Computed values

AbbA CbbC In2SeTe homobilayer of GaSe-type layers, sequence Se-In-In-Te / Te-In-In-Se from the bottom up, sites labeled bottom to top, uppercase for anions and lowercase for cations | r2SCAN+rVV10 (remark: not checked against measurements) | E_rel vs. AbbA BaaB stacking: 8.61 meV per unit cell | interlayer separation measured between the facing planes of atoms: 3.440 Å | interlayer shear frequency ω_S in the rigid-layer model: 11.0 cm^-1 | wavenumber of the rigid-layer breathing mode: 19.5 cm^-1
amorphous indium zinc oxide with an atomic In:Zn ratio of 1:1, O atom (neighbours Zn at 1.96 Å (which has 4 O), In at 2.11 Å (5 O), In at 2.17 Å (4 O), In at 2.37 Å (6 O); 2.52 Å from the defect) at an O vacancy (charge +2; the missing O was bonded to 4 In; nearest metals In at 2.2 Å, In at 2.3 Å, In at 2.4 Å, In at 2.8 Å and Zn at 3.2 Å), 1 eV smearing, energy calibration from the experimental ZnO peak position | LAK with a full core hole on r2SCAN geometries (remark: such values missed their lab check; a learned potential made the glass) | O K-edge onset energy (σ = 0.25 Mb): 531.47 eV | center of gravity of the O K-edge absorption from 528 to 548 eV: 537.87 eV | energy of the 1st of 3 peaks in the oxygen K-edge X-ray absorption spectrum: 534.1 eV | hν at the 2nd of 3 O K-edge absorption maxima: 536.2 eV | energy of the 3rd of 3 absorption maxima at the oxygen K edge: 540.6 eV
Ni substituting for Cu at the Σ5 (310)[001] symmetric tilt grain boundary in fcc Cu, one Ni atom per 0.20 nm² of boundary, pulled along its normal at 0 K with the lateral lattice held, 40-site bicrystal 3.6 Å across at its narrowest with boundaries 12 Å apart, strain counted from the clean bicrystal's length | r2SCAN meta-GGA (remark: the boundary hardly binds this guest, so it's unlikely to reach this coverage) | maximally elongated Cu–Cu bond length at maximum stress: 4.25 Å | largest free-volume sphere radius at peak stress, measured to the nearest nucleus: 2.2 Å | largest shear offset between neighbouring atoms at the highest stress: 0.2 Å
one Nb atom on free-standing monolayer 1T-PtSe2 with one Pt vacancy | rev-vdW-DF2 on r2SCAN+rVV10 geometries (remark: not checked against measurements; may not be converged; a trap on the path costs more to leave; from below, a trap on the path costs more to leave) | energy barrier for penetration through the sheet from above, measured from the landing site: 0.31 eV | E_b(bottom→top) through the sheet, referenced to the landing site: 3.84 eV
zinc blende Si0.5Ge0.5, Mn_i center, an ordered alloy, charge +1, spin 2, about C3v symmetry, nucleus: Ge with 4 Si at 2.40 to 2.46 Å and 1 Mn at 2.81 Å, 2.81 Å from the atom with the most spin, mean of 3 alike | PBEsol on HSE06 geometries | Voronoi spin population of the atom: 0.039 electrons
amorphous Si3N4 with surface densities of 4.3 F per nm² and 4.3 NH per nm², Cl atom (bonded to Hf; one of 4 alike) of intact adsorbed HfCl4, 0.86 nm⁻² coverage | r2SCAN on r2SCAN+rVV10 geometries (remark: one small patch, and a learned potential made the glass; the surface is metastable, as it has a lower form) | initial-state Bader charge of Cl (no core hole): -0.62 e | Bader charge of Cl with the core hole (hole charge included): 0.09 e | adsorbate's uptake of Bader electrons in response to core ionisation (overstates the charge transfer): 0.09 | max–min spread in initial-state Cl 2p3/2 chemical shifts among like atoms: 0.58 eV
α-Al2O3 (space group R-3c, rhombohedral), Si_Al–Cl_O, charge -1, spin 1/2, about C1 symmetry, nucleus: Cl with 3 Al at 2.13 to 2.22 Å, part of the defect, 2.71 Å from the atom with the most spin | r2SCAN on HSE06 geometries (remark: the isotropic part lacks core polarization; in a test radical the isotropic part was over 25% off the all-electron value) | ³⁵Cl isotropic hyperfine coupling constant: 46.8 MHz | b(³⁵Cl) (with A∥ = a + 2b): 4.49 MHz
the reaction Al(N(CH3)2)3* + NiCl2* → Al(N(CH3)2)3Cl* + NiCl* on Al-terminated Ni2Al3(10-11) | optB88-vdW//rev-vdW-DF2 (remark: this method puts whole depositions too far uphill) | ΔE_rxn (species adsorbed separately): 0.12 eV
monoclinic Ga2O3, O_i–Zr_Ga, charge 0, spin 1/2, on the Ga site with 6 O at a mean 2.00 Å, about C1 symmetry, nucleus: Ga with 6 O at 1.86 to 2.18 Å, 3.35 Å from the atom with the most spin | DD-PBE0 on HSE06 geometries (remark: this charge is never the stable one; the isotropic part lacks core polarization) | Fermi contact term for ⁶⁹Ga: -29.4 MHz | ⁶⁹Ga anisotropic hyperfine parameter b (A∥ = a + 2b): 0.90 MHz
the reaction Cu(dmap)* + H* → Cu* + Hdmap* on Al/Cu-terminated η2-CuAl(001) (axes b < c < a), Hdmap: 1-dimethylamino-2-propanol, dmap: 1-dimethylamino-2-propoxide | harmonic transition-state theory on optB88-vdW//rev-vdW-DF2 (remark: the same calculation in rev-vdW-DF2 missed its lab check on barriers; the saddle is only one stage's, and another may be higher; DFT didn't follow the whole path) | log10(k_f/s⁻¹) at 200 °C, per site at unit coverages: -10.9 | log10(k_f/s⁻¹) at 300 °C, per site at unit coverages: -6.7 | log10(k_f/s⁻¹) at 400 °C, per site at unit coverages: -3.8 | log₁₀(k_−1/s⁻¹), reverse step, per site with θ = 1 for each reacting adsorbate, T = 300 °C: 5.1
cubic In2O3, Br_O center, spin state with total moment 1 μB for defect charge +2 and 0 μB for defect charge +1 | r2SCAN + one-dimensional multiphonon theory with HSE06 coupling (remark: one charge would lose its carrier to a band; other routes probably dominate; such values missed their lab check badly, and real capture can be far faster) | σ_n (direct multiphonon, 300 K, q = +2): 1.3e-16 cm²
gas-phase ligand exchange ScCp2Cl + Al(CH3)3 → Sc(CH3)CpCl + Al(CH3)2Cp | ωB97X-D3(BJ) | Sc-C distance (new bond, first product): 2.18 Å | Mayer bond order (MBO) of the newly formed Sc–C bond in the first product: 1.04 | net atomic charge of Sc in the first product by Hirshfeld partitioning: 0.58 e | Al-C distance (new bond, second product): 2.26 Å | MBO(Al–C) for the new bond in the second product: 1.88 | Al Hirshfeld charge (product 2): 0.50 e
cyclo[C(O)CCHCHCHCCHCH] adsorbed on Rh(100) | optB88-vdW//rev-vdW-DF2 (remark: the same calculation in rev-vdW-DF2 missed its lab check) | energy of formation from H2O(g), CH4(g) and H2(g): 8.23 eV
free-standing α-PbO2-type (Pbcn) GeO2(110) slab with 4 cation layers, 3 adsorbed H2O per face per 33 Å² surface unit cell, indices based on a 4.3 × 5.3 × 4.8 Å unit cell | LDA on r2SCAN+rVV10 geometries (remark: not checked against measurements; some molecules are loosely bound and turn easily; sensitive to the arrangement of H) | vacuum-level difference ΔE_vac between the two sides (absolute value): 0.01 eV
Ir (space group Fm-3m, cubic), interstitial H paired with Mn substituting for Ir, cell with 108 lattice sites, defect–defect distance 4.30 Å, 1 bridging host atom, H 6-fold coordinated to Ir | RPBE on rescaled r2SCAN geometries (remark: not checked against measurements) | binding energy E_b (positive values indicate an attractive interaction): 0.017 eV
baddeleyite (ZrO2), Sr_Zr–C_O, charge +2, on the O site with 3 Zr at 2.05 to 2.16 Å, atom: C with 2 O at 1.31 to 1.32 Å and 2 Zr at 2.36 to 2.64 Å, part of the defect | PBEsol ΔSCF on r2SCAN geometries (remark: such values missed their lab check; less sure, as charge may have moved towards the hole) | C 1s core-level shift with respect to the carbon interstitial in the +4 charge state: -3.50 eV
a regular Al-O bond near the interface of amorphous Al2O3 on amorphous SiO2, 0.6 Å into the amorphous Al2O3 from interface 1, total charge 0, reaction: among the atoms of Al-O + HF, a step that breaks Al-O, Al-O, Al-F and O-H and forms Al-F, Al-F, O-H and O-H | HISS (remark: one path at one site in one model; a more direct path may be much lower; not checked against measurements) | saddle-point energy relative to the neutral site and HF at infinite separation: 1.52 eV
(0001)-oriented alpha-quartz SiO2 substrate with 9.7 geminal surface hydroxyls per nm², ordered monolayer of the silanetriol C7H10O3Si (O-H* + R-Si(OH)3 → O-Si(OH)2R* + H2O, R = benzyl), coverage 4.87 molecules nm⁻², 2 per surface cell | rev-vdW-DF2 (remark: the silanes aren't cross-linked; includes a rearrangement of the surface) | average number of bonds between adsorbate and surface, N_b: 1 per molecule | mean molecule–substrate silicon–oxygen bond distance: 1.67 Å
diamond-cubic Ge (space group Fd-3m), P on Ge's site next to a vacancy of Ge, in its lowest form at each charge | r2SCAN meta-GGA | relaxation volume in charge state -2 with the Fermi level at the valence band maximum: -20.2 Å3 | ΔV_rel (q = -2, E_F = E_C): -35.2 Å3 | biaxial strain coefficient of the defect formation energy ((001) plane, tensile positive), lowest value over all orientations, charge state -2, Fermi energy at the valence-band edge: 98 meV/% | biaxial strain coefficient of the defect formation energy ((001) plane, tensile positive), highest value over all orientations, charge state -2, Fermi energy at the valence-band edge: 158 meV/% | rate of change of the formation energy with uniaxial-stress tensile strain along [110], q = -2, Fermi energy at the valence band edge, lowest value over orientations: 18 meV/% | maximum strain derivative of the defect formation energy over orientations, uniaxial tension along [110], charge state -2, Fermi level at the VBM: 137 meV/%
CH3C(C)CH3 adsorbate on the Al/Ru-terminated RuAl(110) facet | rev-vdW-DF2 (remark: this method missed its lab check) | ΔE_form (ref. CH4(g) and H2(g)): 2.68 eV
one Ta adatom on freestanding monolayer h-BN with a single V_B, in-plane lattice expanded by 2% biaxially | r2SCAN+rVV10 (remark: not checked against measurements; assumes that the spin changes freely; leaving the opening costs more) | cross-layer diffusion barrier starting at the landing site: 0.68 eV
amorphous phase of In-Ga-Zn-O with 4:2:3 cation stoichiometry, O atom (neighbours Ga at 1.84 Å (which has 4 O), Ga at 1.86 Å (4 O), In at 2.12 Å (6 O)), quenched structure 5, no defects, broadening of 1 eV, energy axis shifted so the ZnO peak matches experiment | r2SCAN with half a core hole (remark: not checked against measurements; a learned potential made the glass) | O K-edge XANES peak height (absolute cross section, peak 1 of 2): 0.65 Mb | O K-edge XAS peak cross-section (peak 2 of 2): 1.43 Mb
amorphous In-Ga-Zn oxide (In:Ga:Zn = 10:1:1), Ga atom (with a share of the trapped electrons; neighbours O at 1.85, 1.87 and 1.96 Å; nearest metal In at 2.70 Å; 1.87 Å from the defect) at an O vacancy holding one H (charge -1; as H on metal; the missing O was bonded to 3 In and 1 Ga; nearest metals In at 1.8 Å, Ga at 1.9 Å, In at 2.4 Å, In at 2.8 Å and In at 3.4 Å) | r2SCAN meta-GGA (remark: a learned potential made the glass; it may ionize in a larger cell; metals trap two of the electrons, and in HSE06 such forms are almost never as stable as charge +1) | s-electron gain inside the atomic sphere vs. the same atom with no defect: 0.09
Pd2Al3 (space group P-3m1), free-standing 0.58 nm diameter [2-1-10] nanowire, 7 atoms per repeat, as Al4Pd3 | PBEsol on rescaled r2SCAN geometries (remark: not checked against measurements) | energy ΔE above the bulk crystal at T = 0 K with Pd metal as the reservoir for atoms in excess of stoichiometry: 1.159 eV per atom | surface energy per nominal area at 0 K (excess atoms referenced to Pd metal): 1.70 J m⁻²
ligand exchange between [Ge(C6H4O2)(OH)3]⁻ and C6H6O2 yielding [Ge(C6H4O2)2(OH)(H2O)]⁻ and H2O in aqueous solution, ligand, in any protonation state: catecholate | ωB97M-V/SMD//B3LYP-D4 with 12 explicit outer waters (remark: not checked against measurements, and ωB97M-V/SMD's mean absolute error on binding constants is 2.5 log units) | log10(K_eq) at T = 25 °C: 7.1 | Δ_rG° at 25 °C: -40.3 kJ/mol
the gas-phase silylation CrO2Cl2 + SiHCl3 → CrO2(SiCl3)Cl + HCl | PW6B95-D3(BJ) on a saddle from the learned potential OrbMol-v2 (remark: not checked against measurements; DFT didn't confirm this saddle) | electronic energy change from the separated reactants to the transition structure on the singlet potential energy surface: 150.2 kJ/mol
Ru72Al18N10 with an amorphous structure, static configuration from a melt quench | LDA + Kubo-Greenwood on PBEsol geometries (remark: the same calculation in r2SCAN missed its lab check on glasses; a learned potential made the glass) | ρ_0: 131 μΩ·cm
amorphous CaMgSi2O6, reaction Ca-O + H2 → Ca-H + H-O of one molecule with one Ca-O bond, at one 2.36 Å bond picked as typical, with the attacked Ca bonded to 6 O, and the leaving O to 1 Si, 1 Mg and 1 Ca at angles of 104° and 129° to the bond | r2SCAN on r2SCAN+rVV10 geometries (remark: not checked against measurements; a learned potential made the glass; the search is unsure in glasses with a metal) | reactant complex energy with respect to the isolated molecule and the empty glass: 0.09 eV
amorphous TiSi2O6 network, one N2 molecule, at one cell's bottleneck, in a ring of 2 Ti, 4 Si and 6 O atoms, centred 2.24 Å from the nearest atom of the undisturbed glass, closest contact N to O 2.55 Å | transition-state theory on r2SCAN+rVV10 (remark: not checked against measurements; a learned potential made the glass; bonds of the glass change; uncertain by an order of magnitude or more; a real film may be far more permeable) | log_10 of the 25 °C dilute-gas permeability through that cell, expressed in mol s⁻¹ m⁻¹ Pa⁻¹: -31.8 | log_10 of the 200 °C dilute-gas permeability through that cell, expressed in mol s⁻¹ m⁻¹ Pa⁻¹: -25.6 | log_10 of the 400 °C dilute-gas permeability through that cell, expressed in mol s⁻¹ m⁻¹ Pa⁻¹: -22.5 | log_10 of the 900 °C dilute-gas permeability through that cell, expressed in mol s⁻¹ m⁻¹ Pa⁻¹: -19.2
bare wurtzite ZnO(10-10), C atom (in C2H5; bonded to 3 H and C) of the adsorbed product of the step ZnEt2 → ZnEt* + Et*, coverage 0.75 per nm² | PBEsol ΔSCF on r2SCAN+rVV10 geometries (remark: not checked against measurements; the product may have lower forms) | C 1s binding energy shift vs. C bonded to 3 H and C in gas-phase DEZ: -1.04 eV
otherwise bare Si(001)-(2×1), reaction NH2* → NH* + H* (decomposition of an adsorbed fragment; the group's H moves to a surface Si atom that is two bonds from its site, and its N atom bonds to a surface Si atom that is bonded to its site) at the two atoms of one dimer (Si-NH2 and Si-H), 2.36 nm² slab cell | HSE06-D3(BJ)//r2SCAN+rVV10 (remark: not checked against measurements) | ΔE_rxn: 0.66 eV | reaction energy for forming the product at the most favourable site found: 0.00 eV
amorphous phase of In-Ga-Zn-O with 1:3:2 cation stoichiometry, O atom (bonded to 1 In, 1 Ga and 2 Zn; 2.93 Å from the defect) at an O vacancy (charge 0; the missing O was bonded to 1 In and 2 Ga; nearest metals Ga at 1.6 Å, Ga at 1.8 Å, In at 2.5 Å, Ga at 3.0 Å and Zn at 3.2 Å) | r2SCAN meta-GGA (remark: not checked against measurements; a learned potential made the glass; with the core hole its sign may differ) | initial-state ΔBE(O 1s) vs. the O mean in the defect-free film: 0.60 eV | O 1s binding energy shift in the initial-state approximation, relative to the same atom without the defect: 0.27 eV